Calculated properties

calcium tin oxide Ca9Sn3O2 [P-3m1], neutral Ca vacancy defect (14-fold site), 28-atom simulation cell, with respect to the elemental phases | PBEsol | formation energy: 1.83 eV